r2SCAN predicts that Be2HgZnTe4 in Cm has a mean atomic volume of 27.1 Å3/atom.